Computed values

ordered ZnS0.75Se0.25 [Amm2] / r2SCAN (remark: doubtful: it includes the strain energy of another functional's geometry) / energy of formation -1.0 eV per atom
NiCo2S4 [Fd-3m] / MS2 (remark: doubtful: it includes the strain energy of another functional's geometry) / energy of formation -0.6 eV per atom
rock-salt PbSe [Fm-3m] / WC / energy of formation -0.5 eV per atom [experimental value: formation enthalpy -100 kJ/mol, or -0.5182 eV/atom (clausthalite, 298.15 K)]
TaNbAsP [Imm2] / PET-MAD-S 1.6 (machine-learned potential) / energy of formation -0.9 eV per atom